Calculated properties

- LiV<sub>2</sub>O<sub>5</sub> (#31): r2SCAN+U electron effective mass along the a axis 9.5 mₑ, electron effective mass m<sub>e</sub>* along the c direction 20 mₑ
- Sr<sub>2</sub>Mg<sub>12</sub>Al<sub>7</sub> (#147): DFT-r2SCAN N(E<sub>F</sub>) 0.36 per eV per atom
- K<sub>2</sub>Sc<sub>2</sub>Sb<sub>2</sub>O (#139): r2SCAN+rVV10 real part of the dielectric function at 633 nm 8.6, Im(ε) at 633 nm 5.3
- Cs<sub>4</sub>CmO<sub>4</sub> (#12): r2SCAN+rVV10 b-axis hole effective mass 2.8 mₑ, hole effective mass along the a axis 19 mₑ
- Co<sub>25</sub>Ni<sub>4</sub> (#217): DFT-r2SCAN (remark: metallic, and in good metals electrons carry most of the heat) B/G 3.40, longitudinal sound velocity v<sub>L</sub> 5.74 km/s, v<sub>t</sub> 2.64 km/s, Debye velocity 2.97 km/s, Debye temperature θ<sub>D</sub> 400 K, minimum lattice thermal conductivity 1.3 W/m-K
- Co<sub>19</sub>Ge<sub>12</sub> (#1): DFT-r2SCAN mean Co Bader volume 11.1 Å³, mean Ge Bader volume 14.3 Å³
- Y<sub>3</sub>Fe<sub>2</sub>Co<sub>7</sub> (#166): DFT-r2SCAN ρλ product along the least favorable axis 19.2 ×10⁻¹⁶ Ω m², transport spin polarization 45 %
- Au<sub>8</sub>In<sub>3</sub>Ga<sub>2</sub> (#12): DFT-r2SCAN perceptual lightness L* 90, a* -1, CIE 1976 b* coordinate 3, C* 3
- SrRh3Ga2 (P6/mmm): DFT-r2SCAN N_4d(E<sub>F</sub>) of Sr in states/(eV·Sr atom) 0.17, N_4d(E<sub>F</sub>) of Rh in states/(eV·Rh atom) 0.54, N_4s(E<sub>F</sub>) of Ga in states/(eV·Ga atom) 0.043, N_4p(E<sub>F</sub>) of Ga in states/(eV·Ga atom) 0.26
- Ti2MoCo (P4/mmm): DFT-r2SCAN largest sphere-integrated spin magnetisation 1.25 μ_B
- La<sub>2</sub>Pt<sub>3</sub> (#43): DFT-r2SCAN density of states at the Fermi energy including spin-orbit interaction 0.40 per eV per atom, cohesive energy E<sub>c</sub> including the spin-orbit interaction 5.76 eV/atom
- MgCuAl (Cmcm): DFT-r2SCAN closest Cu–Al contact distance 2.49 angstrom, closest Mg–Cu contact distance 2.69 angstrom
- Cs3Y2NpS6 (C2/m): r2SCAN+rVV10 hole effective mass along the a axis 5.8 mₑ, b-axis hole effective mass 8.7 mₑ
- Ca2AgSi2 (C2/m): DFT-r2SCAN single-crystal elastic constant C44 44.5 GPa, single-crystal elastic constant C55 42.1 GPa, single-crystal elastic constant C66 46.1 GPa, single-crystal elastic constant C15 3.0 GPa, single-crystal elastic constant C25 8.0 GPa, single-crystal elastic constant C35 10.9 GPa
- CsHS<sub>3</sub> (#4): r2SCAN+rVV10 m<sub>e</sub>* (9° from c*) 0.93 mₑ, electron effective mass along the b axis 1.2 mₑ, effective mass m<sub>n</sub>* for electrons 9° away from the a axis 1.5 mₑ
- LuMg2Cr3S8 (R-3m): DFT-r2SCAN conduction-band effective mass parallel to the ab plane 0.85 mₑ, electron effective mass m<sub>e</sub>* along the c direction 17 mₑ
- Ba<sub>3</sub>Zn<sub>4</sub>Ga<sub>2</sub> (#12): DFT-r2SCAN bulk modulus B 34 GPa
- LaAgMo2O8 (I-4): r2SCAN with spin–orbit coupling energy separation of the spin-split valence bands 88 meV, VB spin-splitting coefficient α 0.25 eV Å, CB spin splitting 0.00 meV
- La<sub>2</sub>Zn<sub>3</sub>Ge (#69): DFT-r2SCAN average Bader charge of La 1.42 e, average Bader charge of Zn -0.53 e, average Bader charge of Ge -1.26 e
- C<sub>8</sub>H<sub>12</sub>FN<sub>7</sub>O<sub>3</sub> (#2): DFT-HSE06 theoretical minimum vertical gap between the valence and conduction bands 4.14 eV, theoretical SOC-corrected band gap 4.08 eV
- Hf<sub>2</sub>Zr<sub>3</sub>Rh (#65): DFT-r2SCAN volume 21.0 Å³/atom
- ZnAl4As4Se (R3m): GW (G0W0 from r2SCAN) theoretical bandgap energy 2.47 eV
- Bi3SbS6 (P21/m): r2SCAN+rVV10 B/G 2.91, longitudinal sound velocity v<sub>L</sub> 2.86 km/s, v<sub>t</sub> 1.39 km/s, Debye velocity 1.56 km/s, Debye temperature θ<sub>D</sub> 157 K, minimum lattice thermal conductivity 0.36 W/m-K
- Ba<sub>2</sub>Ag<sub>3</sub>Ga<sub>5</sub> (#115): DFT-r2SCAN bulk modulus B 55 GPa